With MACE-MPA-0 (machine-learned potential), we obtain for a neutral vacant Cu site in Ru2NiCu (space group P4/mmm, #123) (vs. pure elements, 36 atoms/cell) a formation energy of 1.5 eV.
With HISS, we obtain for Ga substituting for Sn in ZrIrSn (space group P-62c) (1 in 12) a density of states within about 0.4 eV of the Fermi level of 0.229 states/eV per atom.
With HISS, we obtain for the (110) surface of CrCu8 (space group I4/mmm) (10.8 Å film) a density of states within about 0.2 eV of the Fermi level of 0.240 states/eV per atom and a spin polarisation near the Fermi level of -9.38 %.
Calculations on a neutral vacant Ir site (site 1 of 2) in Ti4MoIr3 (space group I4/mmm, #139) (vs. pure elements, 32 atoms/cell) with r²SCAN yield a formation energy of 3.9 eV.